{"compound": "Sn2AuPd2Cu", "space_group": "P-3m1, no. 164", "method": "PET-OMat-S (machine-learned potential)", "average volume per atom [Å^3/atom]": 18}
{"compound": "TaFePtNi", "space_group": "P4mm", "method": "LAK", "remark": "doubtful: it includes the strain energy of another functional's geometry", "formation energy from the elements [eV atom⁻¹]": -0.3}
{"compound": "TaBiTe4", "space_group": "P-6m2, no. 187", "system": "uniaxially strained by -0.75% along [11-20]", "method": "rev-vdW-DF2", "density of states within about 0.2 eV of the Fermi energy [states/eV per atom]": 0.894, "E_strain [meV per atom]": 0.349, "uniaxial normal stress (compression negative) [GPa]": -0.313}
{"compound": "rock-salt niobium carbide", "space_group": "Fm-3m, no. 225", "expt.": "density 7.82 g/cm³ (cubic, 298 K), a = 4.44 Å (NaCl type)", "method": "DFT (PBE)", "calculated density [g/cm³]": 7.761, "mean nearest-neighbour (NN) spacing [angstrom]": 2.239, "unit-cell parameter a [angstrom]": 4.478, "average distance from the Nb site to its 6 nearest neighbors [angstrom]": 2.239}
{"compound": "cadmium tin nitride", "space_group": "R3m, no. 160", "method": "PET-MAD-S 1.6 (machine-learned potential)", "G_VRH [GPa]": 41.24, "Hill-averaged Young's modulus [GPa]": 110.7, "C11 [GPa]": 185.6, "C12 [GPa]": 86.20, "C13 [GPa]": 73.91, "C33 [GPa]": 209.7}
{"compound": "Ga2AsSb", "space_group": "P3m1", "method": "PET-MAD-S 1.6 (machine-learned potential)", "average volume per atom [Å^3/atom]": 26}
{"compound": "SnHfZn2O6", "space_group": "R3, no. 146", "system": "[0001]–[11-20] shear strain: +3%", "method": "HSE06@PBE", "remark": "doubtful: the step to a band edge, which was taken from another method's bands, may not hold here", "calculated band gap [eV]": 4.3}
{"compound": "Ti2S3Se", "space_group": "P3m1", "method": "PBE+D3(BJ)", "wavenumber of the lowest-lying optical phonon at the Brillouin zone centre (negative if imaginary) [cm-1]": 44.43}
{"compound": "In2AlGaS6", "space_group": "P1", "method": "PBE0@PBE", "calculated lowest direct bandgap [eV]": 3.262}
{"compound": "Ru3SiGe4", "space_group": "P3m1, no. 156", "system": "-2.25% biaxial strain parallel to (0001), zero out-of-plane strain", "method": "r2SCAN meta-GGA", "density of states within about 0.2 eV of the Fermi energy [states/eV per atom]": 0.681, "E_strain [meV per atom]": 15.68, "average in-plane stress (tensile positive) [GPa]": -6.371}
{"compound": "ZrSn3S8", "space_group": "P-3m1", "method": "rVV10", "directionally averaged hole effective mass (harmonic mean) [m₀]": 0.691, "G_VRH [GPa]": 21.64, "Hill-averaged Young's modulus [GPa]": 54.35, "C11 [GPa]": 119.8, "C12 [GPa]": 31.88}
{"compound": "Zn3GeO4", "space_group": "Cm, no. 8", "method": "DFT (PBEsol)", "unit-cell parameter a [angstrom]": 5.559, "b-axis lattice constant [angstrom]": 5.421, "lattice parameter c [angstrom]": 6.926, "calculated density [g/cm³]": 5.427, "mean nearest-neighbour (NN) spacing [angstrom]": 1.933, "lattice parameter β (conventional cell) [°]": 102.7}